crystal, symmetry, theory, result, expt.
olivine-type GaYCaO₄, -, DFT (r2SCAN), orientationally averaged coefficient of linear thermal expansion αL at room temperature from fully quasiharmonic r²SCAN calculations 6.4 10⁻⁶/K; percentage of the positive CTE contribution offset by negative-Grüneisen modes at room temperature (r2SCAN) 6 %, -
ordered Mg₀.₇₅Zn₀.₂₅Se, P4̄3m, DFT (r2SCAN), orientationally averaged coefficient of linear thermal expansion αL at room temperature from fully quasiharmonic r²SCAN calculations 6.8 10⁻⁶/K; percentage of the positive CTE contribution offset by negative-Grüneisen modes at room temperature (r2SCAN) 28 %; r2SCAN-calculated strength of the thermoelastic relaxation at room temperature 4.01 parts per thousand, -
dihafnium silicide (Hf₂Si), I4/mcm, DFT (r2SCAN), orientationally averaged coefficient of linear thermal expansion αL at room temperature from fully quasiharmonic r²SCAN calculations 7.1 10⁻⁶/K; percentage of the positive CTE contribution offset by negative-Grüneisen modes at room temperature (r2SCAN) 0.00 %; r2SCAN mismatch in average coefficient of linear thermal expansion at room temperature against a target of 21 × 10⁻⁶/K 14.1 10⁻⁶/K, -
zinc silicate-III, Pnma, r²SCAN+rVV10, orientationally averaged coefficient of linear thermal expansion αL at room temperature from fully quasiharmonic r²SCAN calculations 2.1 10⁻⁶/K; percentage of the positive CTE contribution offset by negative-Grüneisen modes at room temperature (r2SCAN) 45 %, Zn2SiO4 (R-3): linear thermal expansion coefficient = 2.95 10⁻⁶/K (298 to 773 K)